First-principles data

| crystal | case | method | remark | desorption energy of the gaseous product [eV] |
|---|---|---|---|---|
| a-SiO2 (4.1 Si-CH3/nm²) | etch step (*O)2Si(CH3)2 + H2O(g) → (*O)2Si(CH3)(OH) + CH4(g) (H2O replacing CH3), cleavage of the 1.85 Å bond of the Si initially coordinated by O at 1.64 and 1.65 Å and C at 1.84 and 1.85 Å, cell area 1.45 nm² | HSE06-D3(BJ)//r2SCAN+rVV10 with a ωB97M-V cluster correction | not checked against measurements; a better way to the gas may need less; may include the release of crowding strain; one patch of a glass that a learned potential made; one site of one small amorphous model | 0.28 |
| Ir(111) with 1.0 Br per nm² on its terrace | etch step *IrBr2 + *Br → IrBr3(g) (the Ir is an adatom, and takes Br from the terrace), 1.02 nm² cell | rev-vdW-DF2//r2SCAN+rVV10 | not checked against measurements; the open-shell product is less sure; the product is barely a minimum | 4.66 |